DFT results

We ran r2SCAN+rVV10 with PBEsol's Born charges and ε∞ on PbTiO<sub>3</sub> with the perovskite structure ((111) film at -2% biaxial strain, space group P1, pseudocubic axes a ≤ b ≤ c, single domain at 0 K and fixed strain) (remark: this method missed its lab check; functionals give different space groups; the cell is polar, so this may be a frozen ferroelectric's response; one mode may be slightly unstable; r2SCAN+rVV10 missed a lab check of how strain shifts anatase's soft mode) and found that its through-thickness polarization induced by a 1 MV/cm field (polarity with the stronger response) is 9.20 μC cm⁻² and its energy-storage density W at 1 MV/cm normal to the film in the softer sense is 5.23 J/cm³.